Computed values

Formula & Case & Theory & Remark & Quadrupole coupling C_Q of ¹⁷O [MHz] \\
\hline
InGaZnO4 quenched into the amorphous state at 270 K ps⁻¹ & O atom (bonded to 1 In, 1 Ga and 2 Zn at 1.87 to 2.26 Å), no defects, quench #2 & r2SCAN with semicore states & such values missed their lab check; a learned potential made the glass; the sign means little, as η is near 1 & -1.29 \\